An O atom (bonded to 4 Zn; 2.91 Å from the defect) at interstitial H (charge +1; as a hydroxyl; nearest metals Zn at 2.5 Å, Zn at 2.6 Å, Zn at 2.6 Å, Zn at 2.7 Å and Zn at 2.9 Å) in amorphous In-Zn oxide (In:Zn = 1:2) was studied in r2SCAN (remark: such values missed their lab check; a learned potential made the glass), where its quadrupole coupling C_Q of ¹⁷O equals -3.63 MHz and its field-gradient asymmetry η equals 0.52.

Within PBEsol, the band of the C-H stretch of CH3 bonded to N (the 3rd highest in wavenumber of 3 such; one mode per cell) at the reacting site after the step O-H* + Hf(NMe2)4 → O-Hf(NMe2)3* + HNMe2 on AlN(10$\bar{1}$0) passivated with one OH group on every outermost Al and one H atom on every outermost N (simulation cell of 0.9 nm²) (remark: the product may have lower forms) is found to have a mean length of the stretching bonds of 1.115 Å.

A surface O atom (bonded to H and 2 Hf; donating an H bond to O; 0.2 Å above the adsorbate-free surface's top heavy atom) beside reacted EtOH (split into C2H5O (on Hf) and H (on O)) on clean amorphous HfO$_{2}$ surface (surface concentration Γ = 0.84 nm⁻²) was studied in PBEsol ΔSCF on r2SCAN+rVV10 geometries (remark: its lab check passed, but had no case like this; one small patch, and a learned potential made the glass; other products may be lower), where its core-level O 1s binding energy (from the vacuum level of the adsorbate-free surface, calibrated to one measured line) equals 536.99 eV and its core-level O 1s binding-energy shift (relative to the substrate's own line) equals 1.22 eV.

Within r2SCAN, vacancy-assisted zinc migration in osmium (space group P6$_{3}$/mmc) (on the Os sublattice, in a pair with one Os vacancy) (remark: this method missed its lab check on differences between solutes) is found to have an activation energy of diffusion with equilibrium vacancies of 5.85 eV and an activation energy of diffusion at a fixed vacancy concentration of 2.58 eV.

An iodine interstitial defect (I$_{i}$) in AlTiN$_{2}$ (space group I4$_{1}$/amd) (I pushes one N aside and takes its lattice position, HI/H$_{2}$ atmosphere at 1 bar of each gas, barring compound formation) was studied in RPBE on rescaled r2SCAN geometries (remark: not checked against measurements; the small cell strains the interstitial, raising its energy), where its log10 of the solubility in I atoms per host atom (100 °C) equals -189.7, its log10 of the solubility in I atoms per host atom (400 °C) equals -107.7 and its log10 of the solubility in I atoms per host atom (800 °C) equals -69.5.

CH$_{3}$CCH(ads) → CH$_{2}$CCH(ads) + H(ads) on CoSi$_{2}$(110) with mixed Co/Si termination was studied in optB88-vdW//rev-vdW-DF2 (remark: not checked against measurements), where its reaction energy (each species adsorbed separately) equals 0.52 eV.

Within transition-state theory with Eckart tunneling on ωB97M-V//ωB97X-D3(BJ), Co(CH$_{2}$CHCH$_{2}$)(CO)$_{3}$ + SiHCl$_{3}$ → Co(SiCl$_{3}$)(CO)$_{3}$ + CH$_{3}$CHCH$_{2}$ (silylation, gas phase) (remark: not checked against measurements; part of the path wasn't followed, so the barrier may be higher) is found to have a log10 of the reaction probability per collision (100 °C, high-pressure limit) of -14.8, a log10 of the reaction probability per collision (200 °C, high-pressure limit) of -12.9, a log10 of the reaction probability per collision (300 °C, high-pressure limit) of -11.6 and a log10 of the reaction probability per collision (400 °C, high-pressure limit) of -10.7.

SiH2CH3 adsorbed on Ni/Si-terminated NiSi(111) precovered with 0.6 iPr-dad per nm² (1.54 nm² cell, iPr-dad: 1,4-diisopropyl-1,4-diazabutadiene) was studied in rev-vdW-DF2 (remark: this method missed its lab check on clean surfaces), where its formation energy (against CH4(g), SiH4(g) and H2(g)) equals -0.75 eV.

Within LAK on r2SCAN geometries, a Zn atom (bonded to 5 O at 2.03 to 2.22 Å) in amorphous In-Ga-Zn-O (In:Ga:Zn = 3:1:1) (pristine structure from quench run 6) (remark: such values missed their lab check; a learned potential made the glass) is found to have a quadrupole coupling C_Q of ⁶⁷Zn of 16.5 MHz.

Within r2SCAN, a Ti atom (bonded to 5 N at 1.99 to 2.16 Å and 1 F at 2.25 Å; bonded to the added F; in the electrode's outer plane against the amorphous HfO2) at F on O's site (2.1 Å into the amorphous HfO2 from the electrode's outer plane) in a stack of amorphous HfO2 and amorphous SiO2 between TiN(001) electrodes with 1.7 more O per nm² (remark: one small model of the interface; the stack has a lower, rebuilt form) is found to have a Bader charge of Ti (ground state) of 1.88 e.

The band of the antisymmetric N-H stretch of weakly hydrogen-bonded NH2 bonded to Si (the lower in wavenumber of 2 such; 2 modes per cell) at the reacting site after the step N-H* + HfI4 → N-HfI3* + HI on β-Si$_{3}$N$_{4}$(0001) functionalized with NH$_{2}$ at 6.0/nm² and NH at 6.0/nm² (simulation cell of 1.5 nm²) was studied in r2SCAN+rVV10 (remark: the product may have lower forms), where its mean length of the stretching bonds equals 1.012 Å, its Cartesian force constant between the bond's two atoms (along the bond) equals 41.5 eV/Å² and its hydrogen-bond length from H to N equals 2.41 Å.

Zn$_{2}$SnO$_{4}$ (P$_{4122}$) with 12.5% W substitution for Zn (3.1×10²¹ cm⁻³) (neutral impurity under periodic boundary conditions, site surrounded by 6 O, site-symmetry group 2, cell held at the undoped r2SCAN lattice, without spin-orbit coupling) was studied in HSE06 on r2SCAN geometries (remark: this method missed its lab check), where its rise of the absorption edge (undoped host with as many electrons in rigid bands) equals 1.940 eV, its optical effective mass (undoped host with as many electrons in rigid bands) equals 0.567 m_e and its unscreened plasma energy (undoped host with as many electrons in rigid bands) equals 2.74 eV.

the reaction Al(C2H5)3* → Al(C2H5)2* + C2H5* on Al-terminated Al3Ta(110) precovered with 7.2 CH3 per nm² (1.4 nm² cell) was studied in r2SCAN+rVV10//rev-vdW-DF2 (remark: the same calculation in rev-vdW-DF2 missed its lab check on clean surfaces' barriers; it may split as it lands; the layer has a lower arrangement that the search missed; only an estimate, as no saddle converged), where its activation barrier from the adsorbed reactant equals 1.65 eV.

an extra O atom in amorphous Ni50Ta50 (in one cell, at the highest saddle of the easiest endless path, with nearby atoms Ni 1.87, Ta 2.01, Ta 2.05, Ta 2.12 Å away, without zero-point energy) was studied in PBEsol on rescaled r2SCAN geometries (remark: not checked against measurements; the glass itself settled at a site, which makes this unsure; a most stable site has a host atom moved to another place, and a lower one may have been missed; for H in metallic glasses such barriers are mostly above the measured ones; a learned potential made the glass), where its activation energy of diffusion equals 2.30 eV.

the Al-terminated Al$_{3}$Ti(110) surface with one Al atom at 5.4 Å depth replaced by Zr was studied in rev-vdW-DF2 (remark: this method missed its lab check on pure metals), where its substitution energy (Zr taken from solid Zr, Al returned to solid Al) equals 1.20 eV.

Within r2SCAN+rVV10, a parallel-plate capacitor of wurtzite-type Al$_{0.67}$Sc$_{0.33}$N(0001) with both Pt(111) plates grounded (8 cation planes thick, ordered alloy with zigzag chains of the rarer cation, fcc Pt strained to fit the film, abrupt single-domain model, with Ti in place of the metal of the electrode's first plane at its top interface, polarized toward the top interface, planes counted from the interface that the polarization points away from) (remark: not checked against measurements; an electrode reconstructed) is found to have an out-of-plane polar cation-anion offset in cation plane 7 of 0.46 Å and an out-of-plane polar cation-anion offset in cation plane 8 of 0.47 Å.